antiparallel bilayer of WSi2N4 in AbBcBbA BaAcAaB stacking, site order: bottom to top, uppercase = anion
functional: rev-vdW-DF2
remark: not checked against measurements
calculated bandgap energy: 2.03 eV

Hf<sub>0.5</sub>Zr<sub>0.5</sub>O<sub>2</sub>, tetragonal, S.G. P42/nmc, cation sites 6.25% Gd and 6.25% Ta, zero pressure, one Hf<sub>14</sub>Zr<sub>14</sub>Gd<sub>2</sub>Ta<sub>2</sub>O<sub>64</sub> SQS
functional: LDA
remark: not checked against measurements; 4f levels left out
calculated bandgap energy (counting any defect levels): 3.75 eV

Ti-site co-substituted α-PbO<sub>2</sub>-type TiO<sub>2</sub> (2 Ga + 1 W, 8-f.u. cell), most favorable arrangement found, P1 symmetry, no external stress
functional: HSE06 on r²SCAN+rVV10 geometries
remark: not checked against measurements; the α-PbO2-type cell's phonons weren't tested
calculated bandgap energy: 4.07 eV

zinc-blende-type AlN alloyed with Zn and Si at cation fractions of 8.33% and 8.33%, respectively, zero pressure, one Al<sub>40</sub>Zn<sub>4</sub>Si<sub>4</sub>N<sub>48</sub> SQS
functional: HSE06 on r²SCAN+rVV10 geometries
remark: this method missed its lab check
calculated bandgap energy (counting any defect levels): 3.40 eV

wurtzite-type AlN, (0001)-oriented film, -3% biaxial strain
functional: HSE06 on r²SCAN+rVV10 geometries
remark: this method missed its lab check
calculated bandgap energy: 6.08 eV

rutile TiO<sub>2</sub> codoped with 2 Zn_Ti and 4 Ta_Ti per 12 f.u., lowest arrangement found, stress-free, space group Cmm2
functional: DD-PBE0 on r²SCAN+rVV10 geometries
remark: not checked against measurements
calculated bandgap energy: 3.75 eV

bilayer α-In<sub>2</sub>Se<sub>3</sub> with AbBcA BaCcB stacking (tetrahedral sides facing away from each other), P<sub>⊥</sub> = 8 GPa, sites bottom → top, anions uppercase
functional: HSE06 on r²SCAN+rVV10 geometries
remark: not checked against measurements; a layer's own planes slip at some shifts, so it may keep its form only by symmetry; the stacking is a saddle in r2SCAN+rVV10 once the layers' own planes may shear
calculated bandgap energy: 0.82 eV

m-phase ZrO<sub>2</sub> (P21/c), Sn dopant at 3.12% of cation sites, non-charge-compensated O vacancies at 3.12% of O sites, zero pressure, one Zr<sub>31</sub>SnO<sub>62</sub> SQS
functional: PBEsol
remark: not checked against measurements
calculated bandgap energy (counting any defect levels): 1.51 eV

HfO<sub>2</sub> (polar orthorhombic Pca2₁) doped with Gd on 6.25% of the cation sublattice and charge-balanced by vacancies on 1.56% of O sites, zero pressure, one Hf<sub>30</sub>Gd<sub>2</sub>O<sub>63</sub> SQS
functional: HSE06
remark: not checked against measurements; 4f levels left out
calculated bandgap energy (counting any defect levels): 4.99 eV

layered hexagonal (held flat) GaN with Sc on 33.3% of the cation sites, with the dopants confined to every second basal plane, stress-free, Ga32Sc16N48 cell
functional: LDA
remark: the same calculation in HSE06 missed its lab check
calculated bandgap energy (counting any defect levels): 1.03 eV

rock-salt AlN doped with 8.33 at.% La (cation basis), zero pressure, one Al<sub>44</sub>La<sub>4</sub>N<sub>48</sub> SQS
functional: HSE06 on r²SCAN+rVV10 geometries
remark: this method missed its lab check
calculated bandgap energy (counting any defect levels): 3.43 eV

monoclinic (P21/c) ZrO2 with Mn on 9.38% of the cation sites and compensating vacancies on 4.69% of the O sites, stress-free, one quasi-random Zr29Mn3O61 cell
functional: HSE06 on r²SCAN+rVV10 geometries
remark: not checked against measurements
calculated bandgap energy (counting any defect levels): 3.16 eV